Computed values

## Mg₃ZnO₄ in Pmmm, orthorhombic, (100) plane strained biaxially by +2%
HSE06@PBE results
calculated bandgap energy: 4.70 eV

## FeMnPt₄Ni₄ in P4mm, tetragonal
rMS-RPBEl results
remark: not the ground state
net magnetization: 1.15 μB/atom

## NbCo₄Ga₃ in I4/mmm, tetragonal
PET-OMat-S (machine-learned potential) results
min. optical phonon freq. at Γ (imag. as negative): 132.8 1/cm

## La3Ru2Si3 in C2/m, on the lattice of La3Ru2Ge3
r2SCAN results
mean NN distance: 2.683 Å
mean first-shell distance at the Si site: 3.126 Å